Computed values

We ran PBEsol on ZrTaHf2 [Fm-3m] and found that its minimum optical phonon frequency ω_min at the Γ point (imaginary modes negative) is -34.78 cm^-1.
We ran r2SCAN+SOC on ordered In1.25Ga0.25Al0.5O3 [P1] (+3% equibiaxial strain in (100)) and found that its calculated bandgap energy is 2.16 eV.